Simulation summary

DD-PBE0 on HSE06 geometries run on diamond cubic Si (Fd-3m, no. 227), C–Zn complex (CSi–ZnSi), charge -1, spin 1/2, about Cs symmetry, nucleus: Si with 4 Si at 2.35 to 2.36 Å, 3.88 Å from the atom with the most spin, mean of 2 alike (remark: the isotropic part lacks core polarization) finished: isotropic ²⁹Si hyperfine coupling a = -7.97 MHz, axial ²⁹Si hyperfine coupling b (A∥ = a + 2b) = -2.65 MHz
r2SCAN run on amorphous-phase InGaZnO4, Zn atom (bonded to 5 O; to 4 O without the defect; 2.22 Å from the defect) at interstitial H (charge +1; as a hydroxyl; nearest metals Zn at 2.2 Å, Zn at 2.4 Å, In at 2.5 Å, Ga at 2.7 Å and Ga at 2.8 Å) (remark: such values missed their lab check; a learned potential made the glass) finished: quadrupole coupling C_Q of ⁶⁷Zn = -12.0 MHz, field-gradient asymmetry η = 0.77
transition-state theory on ωB97M-V//r2SCAN+rVV10 run on methylated amorphous SiO2 with 2.8 Si-CH3/nm² and 1.4 OH/nm² (model of SiOCH), reaction Ru(tmm)(CO)3 → Ru(tmm)(CO)2* + CO (Ru(tmm)(CO)3 = tricarbonyl(trimethylenemethane)ruthenium) at a full inhibitor layer of butyltrihydroxysilane (bound by Si(nBu)(OH)3 → SiC4H11O3* + H*; 2.8 per nm²), 10 Pa gas pressure, 1.45 nm² cell (remark: not checked against measurements; a surface atom is drawn up, over an unknown barrier; an unconfirmed saddle; one patch of a glass that a learned potential made; the slab may have a lower form; with estimated vibrations) finished: log10 of the net rate per site in s⁻¹, ignoring competing reactions (150 °C) = -14.9, log10 of the net rate per site in s⁻¹, ignoring competing reactions (250 °C) = -12.1, log10 of the net rate per site in s⁻¹, ignoring competing reactions (350 °C) = -10.3
r2SCAN+rVV10 run on 4H-SiC(0001), with one H on each top Si atom, after replacing 1.0 H per nm² by F, 0.98 nm² surface cell (remark: on the hexagonally stacked one of this polytype's two terraces) finished: mean Bader charge before the modification (surface Si bonded to 1 F of the added atoms) = 2.87 e, mean Bader charge after the modification (surface Si bonded to 1 F of the added atoms) = 3.05 e, mean length of the intact back bonds to C before the modification (surface Si bonded to 1 F of the added atoms) = 1.879 Å, mean length of the intact back bonds to C after the modification (surface Si bonded to 1 F of the added atoms) = 1.864 Å